- Li2NiW2O8 (P-1), +1% biaxial strain in the (010) plane: DFT (PBE) magnetic moment per atom 0.15 μ_B/atom
- magnesium silicon nitride (R3m), +1.5% isotropic strain within the (0001) plane: DFT-LDA cell volume per atom 10.8 Å³/atom
- ScBiAl2O6 (R3), +1.6% uniaxial strain along [0001]: DFT (PBE) electron band mass 0.68 m_e
- PbZnS$_2$ (P3m1): HSE06@PBE computed E$_{gap}$ 1.57 eV
- RuFe3C4 (R3): DFT (PBE) computed E$_{gap}$ 0.24 eV
- calcium carbonate (Pnma): PBEsol+D3(BJ) (remark: doubtful: it includes the strain energy of another functional's geometry) E$_f$ -2.35 eV per atom [lab value: formation enthalpy = -1207 kJ/mol, or -2.502 eV/atom (BaCO3 type, 298 K)]
- W$_2$Ir$_3$Cu$_3$ (P$\bar{4}$m2), at 15 GPa: DFT (PBE) cell volume per atom 13.3 Å³/atom
- Hf$_2$ZrTiN$_4$Br$_4$, two-dimensional (2D) nanosheet: r2SCAN meta-GGA unit-cell parameter a 7.058 Å, lattice parameter b 8.120 Å, average distance from each atom to its closest neighbor 2.274 Å, thickness t measured between outermost atomic centres 5.804 Å, shortest N nearest-neighbour distance 2.001 Å, d$_{max}$ from N to its first coordination shell 2.185 Å